Computed values

Task: estimate the r2SCAN result for BeCo2Sc (Fm-3m).
Answer: density 6.10 g/cm³, cohesive energy 4.33 eV/atom and states at Fermi level 0.823 per eV per atom

Q: What does r2SCAN give for LiBiO3 (lithium bismuthate) (Pnma)?
A: The density is 7.55 g/cm³, the energy above competing phases is 43 meV/atom and the cohesive energy is 3.78 eV/atom.

Q: What does r2SCAN+rVV10 give for Br3IInK (Pm)?
A: The density is 3.74 g/cm³ and the cohesive energy is 2.81 eV/atom.

Task: estimate the r2SCAN result for Ti5CuAlC3 (R3m).
Answer: density 4.76 g/cm³, energy above competing phases 75 meV/atom, cohesive energy 6.09 eV/atom and states at Fermi level 0.47 per eV per atom

Task: estimate the r2SCAN result for Cd2V2O7 (cadmium pyrovanadate) (C2/m).
Answer: density 4.71 g/cm³, energy above competing phases -41 meV/atom and cohesive energy 5.02 eV/atom

Task: estimate the r2SCAN result for Ga3HMo2Ti3 (C2/m).
Answer: density 7.22 g/cm³, energy above competing phases 92 meV/atom, cohesive energy 4.36 eV/atom and states at Fermi level 0.51 per eV per atom

Q: What does r2SCAN+rVV10 give for CO5Pb3 (Pnma)?
A: The density is 7.99 g/cm³, the energy above competing phases is 11 meV/atom and the cohesive energy is 4.89 eV/atom.

Task: estimate the r2SCAN result for BaN2Nb (P4/nmm).
Answer: density 6.25 g/cm³, energy above competing phases 128 meV/atom, cohesive energy 5.66 eV/atom and states at Fermi level 0.51 per eV per atom

Q: What does r2SCAN give for AlRh2Si2 (P-3m1)?
A: The density is 6.69 g/cm³, the energy above competing phases is 86 meV/atom, the cohesive energy is 5.48 eV/atom and the states at Fermi level is 0.25 per eV per atom.

Experiment gives SrH2 (Pnma) a density of 3.27 g/cm³ (distorted PbCl2 type) and a cohesive energy of 2.69 eV per atom.
Task: estimate the r2SCAN+rVV10 result for cotunnite-type SrH2 (Pnma).
Answer: density 3.39 g/cm³, energy above competing phases -594 meV/atom and cohesive energy 2.89 eV/atom

Q: What does rev-vdW-DF2 give for Si6Ta2W (C222)?
A: The density is 9.26 g/cm³, the energy above competing phases is 24 meV/atom and the states at Fermi level is 0.28 per eV per atom.

Task: estimate the optB86b-vdW result for PbZrCl2 (P-6m2).
Answer: density 5.88 g/cm³ and states at Fermi level 0.26 per eV per atom

In the lab, RbBH4 (cubic, Fm-3m) shows a density of 1.92 g/cm³.
Q: What does r2SCAN give for cubic rubidium borohydride (F-43m)?
A: The density is 2.00 g/cm³, the energy above competing phases is -120 meV/atom and the cohesive energy is 3.16 eV/atom.

Q: What does r2SCAN give for CuDyO8W2 (P-1)?
A: The density is 7.79 g/cm³ and the energy above competing phases is 21 meV/atom.

Task: estimate the r2SCAN+rVV10 result for AuKTe (Cmcm).
Answer: density 5.63 g/cm³, energy above competing phases 40 meV/atom and cohesive energy 3.10 eV/atom

Task: estimate the rev-vdW-DF2 result for Br4Cl4PbSc2 (P2).
Answer: density 3.82 g/cm³

Task: estimate the PBEsol result for B2O6SbTl (R-3).
Answer: density 5.53 g/cm³

Task: estimate the r2SCAN result for BiCdClO2 (P2_1/m).
Answer: density 6.79 g/cm³, energy above competing phases -31 meV/atom and cohesive energy 3.45 eV/atom

Measurements on ScO(OH) (orthorhombic, Cmcm) find a density of 3020 kg/m³.
Q: What does r2SCAN+rVV10 give for InOOH-type scandium oxyhydroxide?
A: The density is 3.45 g/cm³ and the cohesive energy is 5.91 eV/atom.

Q: What does r2SCAN+rVV10 give for CuS2Y (Pnma)?
A: The density is 4.39 g/cm³, the energy above competing phases is 19 meV/atom and the cohesive energy is 5.27 eV/atom.

In the lab, B2O3 (amorphous) shows a density of 1.843 g/cm³. In the lab, B2O3 (phase not stated) shows a cohesive energy of 3145.7 kJ/mol (298.15 K, enthalpy of atomisation at 298 K).
Q: What does r2SCAN+rVV10 give for B2O3 (boron oxide) (P4_12_12)?
A: The density is 1.68 g/cm³ and the cohesive energy is 6.72 eV/atom.

Q: What does r2SCAN+rVV10 give for LiAu3Te2 (R-3m)?
A: The density is 8.42 g/cm³, the energy above competing phases is 185 meV/atom and the cohesive energy is 3.16 eV/atom.

Task: estimate the r2SCAN result for Al3TiY2 (R-3m).
Answer: density 4.05 g/cm³, energy above competing phases -18 meV/atom, cohesive energy 4.44 eV/atom and states at Fermi level 0.30 per eV per atom

Q: What does r2SCAN+rVV10 give for Bi2Li3Y (P-3m1)?
A: The density is 6.53 g/cm³, the energy above competing phases is -18 meV/atom and the cohesive energy is 3.19 eV/atom.